Calculated properties

1. bare W(110) vs. amorphous Si3N4 (4.3 nm⁻² NH2, 4.3 nm⁻² NH), initial uptake of bis(tert-butylimido)bis(dimethylamido)molybdenum after the inhibitor 3-hexyne (100 Pa; a full layer wherever it stays), precursor partial pressure 10 Pa: transition-state theory on rev-vdW-DF2//r2SCAN+rVV10 (no better than guessing on published processes) (remark: this method missed its lab check on sticking probabilities; first steps on ideal surfaces, not a film's selectivity; one patch of a glass that a learned potential made; the limits are for a further step that takes 1 s or no time; the slab has a lower form; this approach missed its lab check on selectivity; uptake on W(110) is rough) lower limit of log10 of the uptake rate on W(110) over that on Si3N4 (150 °C) -46.8, lower limit of log10 of the uptake rate on W(110) over that on Si3N4 (250 °C) -40.7, lower limit of log10 of the uptake rate on W(110) over that on Si3N4 (350 °C) -36.5, upper limit of log10 of the uptake rate on W(110) over that on Si3N4 (150 °C) -43.5, upper limit of log10 of the uptake rate on W(110) over that on Si3N4 (250 °C) -35.5, upper limit of log10 of the uptake rate on W(110) over that on Si3N4 (350 °C) -30.0